Within DFT-r2SCAN, ZrNb2CN2(10-10) surface (P-3m1) (5.5 Å slab) is found to have an E_surf of 2.4 J m⁻².

Zr2NiAsP(11-20) surface (P63/mmc) (5.7 Å slab) was studied in DFT-PBEsol, where its E_surf equals 2.0 J m⁻².

The (110) surface of V2WRh (P4/mmm) (6.4 Å film) was studied in SevenNet-0 (machine-learned potential), where its E_surf equals 2.7 J m⁻².

Within DFT-r2SCAN, the (001) surface of Ta8Au (I4/mmm) (6.8 Å film) is found to have an E_surf of 2.9 J m⁻².